Simulation summary

RuMn2C6N6 [P-31m, #162] by LAK (remark: not the ground state) => maximum spin magnetic moment on a single atom 4.510 Bohr magnetons